Simulation summary

Formula & Method & Remark & Result \\
\hline
tetragonal Ba2ZrO4(001)/monoclinic gallium oxide (100) & r2SCAN+rVV10 & - & work of separation 0.927 J/m²; shortest distance across 1.95 Å; interface dipole -2.34 eV \\
Ni2SbTe2 bilayer & r2SCAN+rVV10 & this method failed a lab check: work of separation & work of separation 0.428 J/m² \\
cubic calcium oxide (100)/cubic barium fluoride (110), lattice match 2 & r2SCAN+rVV10 & - & work of separation 0.487 J/m²; shortest distance across 2.44 Å; interface dipole 0.794 eV \\
C2/m Al2O3(100) on P21/m HfSe3(001) & r2SCAN+rVV10 & - & work of separation 0.348 J/m²; shortest distance across 3.24 Å; interface dipole 0.237 eV \\
tetragonal hafnium oxide (001)/cubic germanium telluride (110), lattice match 2 & r2SCAN+rVV10 & - & work of separation 0.419 J/m²; shortest distance across 2.05 Å; interface dipole -0.163 eV \\
hafnium oxide (010) [Pbca]/rhombohedral gallium fluoride (01-12) & r2SCAN+rVV10 & - & work of separation 2.02 J/m²; shortest distance across 1.88 Å; interface dipole -2.47 eV \\
hexagonal molybdenum disulfide (0001)/tetragonal barium peroxide (001) & r2SCAN+rVV10 & - & work of separation 0.408 J/m²; shortest distance across 2.98 Å; interface dipole 0.298 eV \\
hexagonal Nb2AlC(0001)/cubic potassium zinc fluoride (110), lattice match 2 & r2SCAN+rVV10 & this method failed a lab check: work of separation & work of separation 1.71 J/m² \\
P-4m2 AlInAs2(100) [zincblende (110)] on I4/mmm Bi2O2Te(103) & r2SCAN+rVV10 & - & work of separation 0.825 J/m²; shortest distance across 1.76 Å; interface dipole 0.591 eV \\
tetragonal tin(100)/ZrSi2-type hafnium digermanide (021) & r2SCAN+rVV10 & - & work of separation 1.00 J/m²; shortest distance across 2.76 Å; contact potential -0.637 eV \\
monoclinic magnesium metavanadate (001)/rhombohedral iron borate (10-14) & r2SCAN+rVV10 & - & work of separation 0.940 J/m²; shortest distance across 1.97 Å; interface dipole -1.03 eV \\
tetragonal scandium vanadate (101)/tetragonal AlInAs2(112) [zincblende (110)] & r2SCAN+rVV10 & - & work of separation 0.612 J/m²; shortest distance across 1.84 Å; interface dipole -1.42 eV \\
orthorhombic dimolybdenum carbide (010)/triclinic HZO(101) [baddeleyite (-101)] & r2SCAN+rVV10 & this method failed a lab check: work of separation & work of separation 2.26 J/m² \\
tetragonal calcium peroxide (001)/tetragonal Ba2OTe(001) & r2SCAN+rVV10 & - & work of separation 0.473 J/m²; shortest distance across 2.98 Å; interface dipole -0.214 eV \\
rhombohedral zinc metagermanate (0001)/orthorhombic TlAgTe(001) & r2SCAN+rVV10 & - & work of separation 0.751 J/m²; shortest distance across 2.58 Å; interface dipole 0.469 eV \\
bcc niobium(111)/monoclinic LSO(11-1) & r2SCAN+rVV10 & this method failed a lab check: work of separation & work of separation 1.87 J/m² \\
cubic magnesium stannide (110)/cubic silicon(110) & r2SCAN+rVV10 & - & work of separation 1.53 J/m²; shortest distance across 2.59 Å; interface dipole -1.13 eV \\
cubic TiRu(100)/cubic lutetium monosulfide (100) & r2SCAN+rVV10 & - & work of separation 2.76 J/m²; shortest distance across 2.36 Å; contact potential 1.56 eV \\
orthorhombic platinum digermanide (010)/trigonal lanthanum oxyselenide (0001) & r2SCAN+rVV10 & this method failed a lab check: work of separation & work of separation 0.898 J/m² \\
tetragonal diiron boride (211)/titanium disilicide (010) [Fddd] & r2SCAN+rVV10 & - & work of separation 3.45 J/m²; shortest distance across 2.04 Å; contact potential 0.350 eV \\
pyroxene-type BiGaO3(100)/rhombohedral aluminum fluoride (01-12) & r2SCAN+rVV10 & - & work of separation 1.28 J/m²; shortest distance across 1.80 Å; interface dipole -3.44 eV \\
hexagonal YCu5(10-10)/tetragonal Zr2Ni(101) & r2SCAN+rVV10 & - & work of separation 3.41 J/m²; shortest distance across 2.46 Å; contact potential 0.769 eV \\
Pnma GdScO3(100) on Ibam SiS2(110), fit 2 & r2SCAN+rVV10 & - & work of separation 0.294 J/m²; shortest distance across 2.88 Å; interface dipole 0.628 eV \\
monoclinic zinc diarsenide (100)/orthorhombic distrontium germanide (001) & r2SCAN+rVV10 & - & work of separation 0.970 J/m²; shortest distance across 2.43 Å; interface dipole 1.49 eV \\